Simulation summary

| Compound | Symmetry | System | Method | Remark | Formation energy [eV] |
|---|---|---|---|---|---|
| Sr3Pt4Zn4 | I-42m | neutral Zn vacancy defect (Vac_{Zn}), pure-element reservoirs, 33-atom supercell | SevenNet-l3i5 (machine-learned potential) | - | 1.08 |
| Ca2PtGe2 | C2/m | neutral Pt antisite on the Ge site (Pt_{Ge}) (9-fold site), pure-element reservoirs, 30-atom supercell | optB88-vdW | doubtful: it includes the strain energy of another functional's geometry | -0.10 |
| Sn3Ge3Si | P1 | neutral Ge antisite on the Sn site (Ge_{Sn}) (site 1 of 6), pure-element reservoirs, 42-atom supercell | DFT-LDA | doubtful: it includes the strain energy of another functional's geometry | 0.14 |
| Nb3Mo | P4/mmm | neutral Nb vacancy (next to 8 Nb), 32-atom cell, Mo-rich | PET-OMat-S (machine-learned potential) | - | 2.53 |
| CaLa9Y2 | P4/mmm | neutral interstitial Y (Y_{i}), pure-element reservoirs, 24-atom supercell | DFT (PBEsol) | - | 1.38 |
| Ti2V11 | R-3m | neutral vanadium vacancy defect (Va_{V}) (16-fold site), 52-atom supercell, V-rich conditions | r2SCAN meta-GGA | - | 4.86 |
| Hf3Au2CuAl3 | P31m | neutral Au antisite on the Al site (Au_{Al}), pure-element reservoirs, 27-atom supercell | r2SCAN meta-GGA | - | -0.13 |
| In2Al3Sb5 | I-4m2 | neutral Al vacancy defect (Vac_{Al}) (site 2 of 2), pure-element reservoirs, 30-atom supercell | BEEF-vdW | doubtful: it includes the strain energy of another functional's geometry | 1.97 |
| Hf2Co6B | P4/mmm | neutral Co antisite on the Hf site (Co_{Hf}), pure-element reservoirs, 36-atom supercell | HSE06 hybrid DFT | doubtful: it includes the strain energy of another functional's geometry | -0.52 |
| LaTeO4F | C2/m | neutral O vacancy defect (Vac_{O}) (site 3 of 3), pure-element reservoirs, 28-atom supercell | HSE06 hybrid DFT | - | 1.00 |
| Ba2Rh | P-3m1 | neutral interstitial Rh (Rh_{i}), 36-atom supercell, Rh-rich conditions | r2SCAN meta-GGA | doubtful: the cells may differ in a second way, such as a distortion that only some of them made, so their differences needn't come from the stated change | 0.60 |
| YZr3N4 | Cmmm | neutral H interstitial, 32-atom cell, from the pure elements | SevenNet-0 (machine-learned potential) | - | 0.44 |
| ScAl2B6 | P6/mmm | neutral B vacancy, 54-atom cell, from the pure elements | PET-OMat-S (machine-learned potential) | - | 2.29 |
| Hf2Ti3Al2C3 | R-3m | neutral C vacancy defect (Vac_{C}) (next to 6 Ti), pure-element reservoirs, 40-atom supercell | DFT (PBEsol) | - | 3.19 |
| BaLa4 | I4/mmm | neutral Ba antisite on the La site (Ba_{La}) (next to 12 La), 25-atom supercell, La-rich conditions | HSE06 hybrid DFT | doubtful: it includes the strain energy of another functional's geometry | 0.35 |
| Sr2PtH6 | Cmce | neutral Sr vacancy, 36-atom cell, from the pure elements | r2SCAN meta-GGA | doubtful | 6.85 |